Calculated properties

r²SCAN on HSE06 geometries run on alpha-quartz SiO2 (P3221, no. 154), germanium–vacancy complex (GeSi–VO), charge +1, spin 1/2, about C1 symmetry, nucleus: O with 1 Si at 1.61 Å and 1 Ge at 1.75 Å, 1.75 Å from the atom with the most spin, the 3rd highest in isotropic coupling's size of 3 such (remark: this charge is never the stable one; in a test radical the isotropic part was over 25% off the all-electron value) finished: isotropic ¹⁷O hyperfine coupling a = -45.6 MHz, axial ¹⁷O hyperfine coupling b (A∥ = a + 2b) = -22.8 MHz
PBEsol on HSE06 geometries run on alpha-Al2O3, oxygen–oxygen complex (O_i–O_i), charge +2, spin 1, about C1 symmetry, nucleus: O with 3 Al at 1.86 to 2.16 Å and 1 O at 2.07 Å, with the most spin finished: isotropic ¹⁷O hyperfine coupling a = -14.7 MHz, axial ¹⁷O hyperfine coupling b (A∥ = a + 2b) = -38.8 MHz, quadrupole coupling eQVzz/h of ¹⁷O = -6.56 MHz, net spin on the atom (in its Voronoi cell) = 0.507 electrons
HSE06 hybrid DFT run on m-HfO2, carbon–carbon complex (CO–CO), charge -1, spin 1/2, on the O site with 4 Hf at a mean 2.20 Å and the O site with 3 Hf at a mean 2.08 Å, about C1 symmetry, nucleus: O with 3 Hf at 2.02 to 2.14 Å, 2.97 Å from the atom with the most spin finished: isotropic ¹⁷O hyperfine coupling a = -5.09 MHz, axial ¹⁷O hyperfine coupling b (A∥ = a + 2b) = -3.31 MHz, quadrupole coupling eQVzz/h of ¹⁷O = 0.68 MHz, field-gradient asymmetry η = 0.80, net spin on the atom (in its Voronoi cell) = 0.027 electrons, net s spin on the atom (in its PAW sphere) = 0.001 electrons